CaLaNiCu (Amm2), (110) surface, 7.1 Å film / GGA-PBEsol / γ_surf 0.9 J/m²
MgCd4O5 (I4/m), (001) surface, 6.9 Å film / r²SCAN / γ_surf 0.8 J/m²